Within HSE06, Ti3Ge (Pm-3n) is found to have a calculated bandgap energy of 0.00 eV.
Within TASK, Ag2AlGaO4 (P2/m, No. 10) is found to have a calculated bandgap energy of 2.05 eV.